DFT results

compound; system; method; remark; result
Al(N(CH3)2)(dmap) adsorbed on Al-terminated Ni2Al3(10-11); dmap: 1-dimethylamino-2-propoxide; optB88-vdW//rev-vdW-DF2; the same calculation in rev-vdW-DF2 missed its lab check; reaction energy of formation from solid aluminum and the gases CH₄, H₂O, NH₃ and H₂ 2.05 eV
AlH* on Al/Cu-terminated θ-CuAl₂(101); -; RPBE//rev-vdW-DF2; the same calculation in rev-vdW-DF2 missed its lab check; ΔE_f vs. Al(s) and H₂(g) 0.10 eV
MeCp-precovered Rh(211) (1.7 ligands/nm²) with adsorbed CH₃O; 1.78 nm² of surface per periodic cell; r2SCAN+rVV10//rev-vdW-DF2; "the same calculation in rev-vdW-DF2 missed its lab check on clean surfaces; the layer has a lower arrangement that the search missed; the slab's lower magnetic state isn't used"; E_f [CH₄(g)/H₂O(g)/H₂(g) reference] 0.47 eV
a C vacancy near the interface of SiO2 on 4H-SiC(1-100); 1.2 Å into the 4H-SiC from interface 2, at a site bonded to 4 Si, Fermi level at the VBM of 4H-SiC, against graphite; DFT-r2SCAN; "one site in one model; the carrier is trapped on other atoms nearby; involves a charge that breaks a bond of the interface's own; not checked against measurements"; E^f (q = -2) 8.97 eV
CH3CH(CH2)CH3 adsorbed on Al-terminated γ-TiAl(110) precovered with 4.4 Al(CH3) per nm²; 1.37 nm² cell; optB88-vdW//rev-vdW-DF2; the same calculation in rev-vdW-DF2 missed its lab check on clean surfaces; "formation energy referenced to gas-phase CH₄ and H₂ 2.26 eV; adsorption energy penalty vs. the clean surface (positive = weaker binding) -0.01 eV"
atomic H adsorbed on Al/Ni-terminated NiAl(110) precovered with 3.0 Me-amd per nm²; 1.64 nm² cell, Me-amd: N,N'-dimethylacetamidinate; optB88-vdW//rev-vdW-DF2; the same calculation in rev-vdW-DF2 missed its lab check on clean surfaces; formation energy relative to H₂(g) -0.37 eV
an O vacancy near the interface of HfSiO4 on Si(001); 2.9 Å into the amorphous HfSiO4 from interface 2, the lower (001) face of Si against HfSiO4, at a site bonded to 3 Hf, Fermi level at the VBM of Si, against O2 molecules; DFT-r2SCAN; "one site in one model; includes a wider rearrangement of the stack; not converged with the cell's size; a lower structure may be missing; not checked against measurements"; E^f (q = +2) 4.62 eV
atomically adsorbed hydrogen on PF₃-covered NiSi₂(111) (Si-terminated, initial PF₃ coverage 1.7/nm²); 1.15 nm² of surface per periodic cell; RPBE//rev-vdW-DF2; "the same calculation in rev-vdW-DF2 missed its lab check on clean surfaces; an adsorbed state may be short-lived"; "formation energy relative to H₂(g) -0.23 eV; adsorption energy penalty vs. the clean surface (positive = weaker binding) -0.01 eV"
In vacancy near the In-terminated InAs(001)/HfO₂ interface; 6.7 Å into the InAs from interface 2, the lower cation-terminated (001) face of InAs against HfO2, at a site bonded to 4 As, Fermi level at the VBM of InAs, against tetragonal In; DFT-r2SCAN; "one site in one model; not checked against measurements"; "E^f (q = -2) 3.80 eV; E^f (q = -3) 4.21 eV"
Ge vacancy near the SiO₂/Si₀.₇₅Ge₀.₂₅(001) interface (Si₀.₇₅Ge₀.₂₅ strained to Si); 6.1 Å into the Si₀.₇₅Ge₀.₂₅ from interface 2, site bonded to 1 Ge and 3 Si, Fermi level set to the Si₀.₇₅Ge₀.₂₅ valence-band maximum, relative to Ge; HISS; "one site in one model; a nearby site is lower; a lower state of another sort isn't counted; not checked against measurements"; "E^f (q = +1) 4.18 eV; E^f (q = 0) 4.46 eV"
chlorine interstitial defect in amorphous In-Ga-Zn oxide of metal composition In:Ga:Zn = 1:1:4; at a site where it rests at charge -1 as a chloride ion, with Cl bonded to Zn at 2.43 Å, In at 2.57 Å, Zn at 2.77 Å, Fermi level at the conduction band minimum, against ½Cl2; HSE06 (relaxed in HSE06); "a learned potential made the glass; not checked against measurements; one site in one model; includes a lasting rearrangement of the glass"; defect formation energy E^f[X^q] for q = -1 -1.48 eV
atomic H adsorbed on Ni-terminated δ-Ni2Si(100) (axes b < a < c) precovered with 1.9 Cl per nm²; 1.05 nm² cell; RPBE//rev-vdW-DF2; the same calculation in rev-vdW-DF2 missed its lab check on clean surfaces; "formation energy relative to H₂(g) -0.07 eV; adsorption energy penalty vs. the clean surface (positive = weaker binding) 0.11 eV"
In_Al defect near the interface between amorphous Al₂O₃ and the amorphous InGa₃Zn₂O₈ beneath it; 4.8 Å into the amorphous Al2O3 from interface 2, at a site bonded to 5 O, Fermi level at the VBM of amorphous InGa3Zn2O8, against tetragonal In and fcc Al; DFT-r2SCAN; "one site in one model; not checked against measurements"; E^f (q = 0) 3.58 eV
B on Si's site near the interface of SiO2 on Si(001) (model 3); 1.5 Å into the amorphous SiO2 from interface 2, at a site bonded to 4 O, Fermi level at the VBM of Si, against α-rhombohedral B and Si; DFT-HSE06; "one site in one model; not checked against measurements"; E^f (q = -1) 2.86 eV
SiBrI adsorbed on Si-terminated ZrSi2(021) (axes c < a < b); -; optB88-vdW//rev-vdW-DF2; the same calculation in rev-vdW-DF2 missed its lab check; ΔE_form (ref. HBr(g), SiH₄(g), HI(g), H₂(g)) -2.60 eV
V_N near the Si₂N₂O/Si(001) interface; 2.4 Å into a-Si₂N₂O from interface 1, 3 Si neighbors (E_F = E_VBM of Si, μ set by N₂ molecules); DFT-HSE06; "one site in one model; not checked against measurements"; "E^f (q = 0) 4.10 eV; E^f (q = -1) 4.90 eV"
surface-bound SiICH₃ on (210)-oriented HfSi (silicon termination, axial lengths b < c < a); -; r2SCAN+rVV10//rev-vdW-DF2; the same calculation in rev-vdW-DF2 missed its lab check; ΔE_form (ref. CH₄(g), SiH₄(g), HI(g), H₂(g)) -1.75 eV
Zr(cyclo[C(CH3)CHCCHCH])(MeCp) adsorbed on Al-terminated D023-ZrAl3(110); -; rev-vdW-DF2; "this method missed its lab check; an adsorbate's ring lies on the surface, and has nearly left its metal"; formation energy, ΔE_form, using solid Zr, CH₄ gas and H₂ gas as references 9.52 eV
AlH(CH3) adsorbed on Al-terminated RuAl(100) precovered with 1.9 chd per nm²; 1.61 nm² cell, chd: 1,3-cyclohexadiene; optB88-vdW//rev-vdW-DF2; the same calculation in rev-vdW-DF2 missed its lab check on clean surfaces; ΔE_f vs. Al(s) and CH₄(g) -0.07 eV
CCHCH₂CHC(ads) on Pt(111); -; r2SCAN+rVV10//rev-vdW-DF2; the same calculation in rev-vdW-DF2 missed its lab check; formation energy referenced to gas-phase CH₄ and H₂ 4.55 eV
Cl_O defect in a-Ga-Zn-O (Ga/Zn = 5/1); O position with first-shell Ga at 1.86, 1.86, 1.95 Å in the undefected host, E_F at the CB minimum, (1/2)Cl₂ and (1/2)O₂ as energy references; HISS; "a learned potential made the glass; not checked against measurements; one site in one model; includes a lasting rearrangement of the glass"; defect formation energy E^f[X^q] for q = +1 2.54 eV
O_i point defect near the interface of a-HfO₂ on a-In₃GaZn₂O₈; in a-HfO₂, 5.1 Å from interface 1, nearest neighbours 2 Hf + 1 O (q = 0) and 3 Hf (q = -2), E_F at the top of the a-In₃GaZn₂O₈ valence band, vs. O₂ molecules; DFT-HSE06; "one site in one model; not checked against measurements"; "E^f (q = 0) 0.75 eV; E^f (q = -2) 3.04 eV"
Zn_Si defect near the interface between amorphous SiO₂ and the amorphous InGaZnO₄ beneath it; 0.5 Å into the amorphous SiO2 from interface 2, at a site bonded to 4 O, Fermi level at the VBM of amorphous InGaZnO4, against hcp Zn and Si; HISS; "one site in one model; includes a wider rearrangement of the stack; a hybrid's energy for a metal is a doubtful reference; not checked against measurements"; E^f (q = 0) 7.79 eV
atomic H adsorbed on Al/Sc-terminated Al3Sc(111) precovered with 2.5 acac per nm²; 2.03 nm² cell, acac: acetylacetonate; rev-vdW-DF2; this method missed its lab check on clean surfaces; formation energy relative to H₂(g) -0.30 eV
atomic H adsorbed on Ni/Si-terminated NiSi(111) precovered with 1.9 dmap per nm²; 1.54 nm² cell, dmap: 1-dimethylamino-2-propoxide; optB88-vdW//rev-vdW-DF2; "the same calculation in rev-vdW-DF2 missed its lab check on clean surfaces; the layer rearranges into a lower form than its reference"; formation energy relative to H₂(g) -0.62 eV
extra oxygen atom in an interstitial position near the boundary between HfO₂ (amorphous) and MoS₂ (monolayer); 0.2 Å into the monolayer MoS2 from interface 2, bonded to 1 Hf + 1 S at charge 0, bonded to 1 H + 2 Hf at charge -2, Fermi level at the VBM of monolayer MoS2, against O2 molecules; r2SCAN+rVV10; "one site in one model; not checked against measurements"; "E^f (q = 0) -0.84 eV; E^f (q = -1) 0.98 eV"
SiH₃SiHSiH₃ adsorbate on a C54-type TiSi₂(111) slab with Si termination and 1.7 preadsorbed C₆H₆ per nm²; 1.82 nm² of surface per periodic cell; RPBE//rev-vdW-DF2; "the same calculation in rev-vdW-DF2 missed its lab check on clean surfaces; an adsorbate has partly split"; formation energy referenced to gas-phase SiH₄ and H₂ 0.45 eV
N_O defect near the interface between amorphous Al₂O₃ and the amorphous InGaZn₄O₇ beneath it; 6.4 Å into the amorphous InGaZn4O7 from interface 1, at a site bonded to 1 Ga + 1 In + 2 Zn, Fermi level at the VBM of amorphous InGaZn4O7, against N2 molecules and O2 molecules; DFT-HSE06; "one site in one model; includes a wider rearrangement of the stack; not checked against measurements"; "E^f (q = +2) 1.14 eV; E^f (q = +1) 2.62 eV"
CH₂CH₂C(O)CHCCCH(ads) on Ir(100); -; RPBE//rev-vdW-DF2; the same calculation in rev-vdW-DF2 missed its lab check; E_f [CH₄(g)/H₂O(g)/H₂(g) reference] 9.22 eV
CH₃N surface species on ScSi(010) with Sc and Si in the topmost layer (axis lengths c < a < b); -; optB88-vdW//rev-vdW-DF2; the same calculation in rev-vdW-DF2 missed its lab check; E_f [CH₄(g)/NH₃(g)/H₂(g) reference] 0.37 eV
H atom adsorbed on Ru(10-15) at a Si precoverage of 5.9 nm⁻²; 1.35 nm² of surface per periodic cell; RPBE//rev-vdW-DF2; the same calculation in rev-vdW-DF2 missed its lab check on clean surfaces; "formation energy relative to H₂(g) -0.46 eV; adsorption energy penalty vs. the clean surface (positive = weaker binding) 0.07 eV"
an O vacancy in amorphous In-Ga-Zn oxide (In:Ga:Zn = 2:3:1); mean over 11 sites with 1 In + 2 Ga around the O site, Fermi level at the conduction band minimum, against ½O2; DFT-HSE06; "a learned potential made the glass; not checked against measurements"; defect formation energy E^f[X^q] for q = +2 3.38 eV